| Crystal | System | Method | Center-to-ligand d_min(Si–Cl) [Å] | Longest Si–Cl distance from the central atom to a ligand [Å] | Central atom–ligand distance d(Si–N) [Å] | Smallest Cl-Si-Cl angle (at the central atom) [degrees] | Largest Cl-Si-Cl angle (at the central atom) [degrees] | Smallest Cl-Si-N angle (at the central atom) [degrees] |
|---|---|---|---|---|---|---|---|---|
| gaseous SiCl3(NSi2H6)⁻ | doublet, anion of: trichloro(disilylamino)silane | ωB97X-D3(BJ) | 2.118 | 2.275 | 1.748 | 97 | 159 | 95 |